an O vacancy with added 2 Cl near the interface of amorphous SiO2 on amorphous InGaZnO4 (1.3 Å into the amorphous InGaZnO4 from interface 1) was studied in TASK (remark: one site in one model; shallow levels aren't counted; includes a wider rearrangement of the stack; its depth differs with its charge), where its stable charge state at the VBM of amorphous InGaZnO₄ equals 2 e and its stable defect charge for the Fermi level at the bottom of the conduction band of amorphous InGaZnO₄ equals 0.00 e.

Within TASK on r2SCAN+rVV10 geometries, MoSe₂ (2H polytype, P63/mmc) containing 6.7×10²⁰ Si atoms per cm³ on 2.08% of its Se lattice sites (ordered uncharged dopants in a bulk layered crystal, r2SCAN+rVV10-optimized lattice of the undoped material, spin-orbit effects ignored) (remark: not checked against measurements; other states lie between the host-like edges) is found to have a calculated energy gap change due to doping, between the band edges of host character of 0.064 eV.